Calculated properties

[LDA] Mn2Ti3ZrSc2P4 (space group Cm, #8) (remark: doubtful: it includes the strain energy of another functional's geometry): alloy formation enthalpy from the Pmm2 parent compounds Sc2Zr3Ti3P4 and Sc2Ti3Mn3P4 = 11.81 meV atom⁻¹